First-principles data

SiCl2I2(ads) → SiCl2I(ads) + I(ads) on NiSi(010) (Ni/Si termination, b < a < c) was studied in rev-vdW-DF2, where its d(Si–I) at the transition state for the bond being cleaved equals 2.81 Å, its imaginary frequency of the transition state (magnitude, rigid slab) equals 42 cm⁻¹, its Q_ads^TS (Bader, net) equals -0.29 e and its zero-point energy correction to the forward activation energy equals -0.02 eV. Within rev-vdW-DF2, the reaction SiI* + H* → HI* + Si* on Si-terminated TaSi2(10-12) precovered with 7.9 Si per nm² (1.53 nm² surface supercell) is found to have a d(Si–I) at the transition state for the bond being cleaved of 3.74 Å, an I–H distance in the transition state, forming bond of 2.00 Å, an imaginary frequency of the transition state (magnitude, rigid slab) of 256 cm⁻¹, a Q_ads^TS (Bader, net) of -0.12 e and a zero-point energy correction to the forward activation energy of -0.12 eV. Within rev-vdW-DF2, the reaction SiH2I2* → SiH2I* + I* on Si-terminated CoSi2(111) precovered with 3.4 acac per nm² (1.49 nm² cell, acac: acetylacetonate) (remark: the layer has a lower arrangement that the search missed; the surface itself rearranges; counts from the reactant's rearranged layer; the top may be too high, as its layer is in a higher form than the reactant's; the barrier may be too low, as DFT didn't follow the whole path; a lower path may have been missed) is found to have a d(Si–I) at the transition state for the bond being cleaved of 2.75 Å, an imaginary frequency of the transition state (magnitude, rigid slab) of 153 cm⁻¹, a Q_ads^TS (Bader, net) of -0.21 e and a zero-point energy correction to the forward activation energy of 0.01 eV.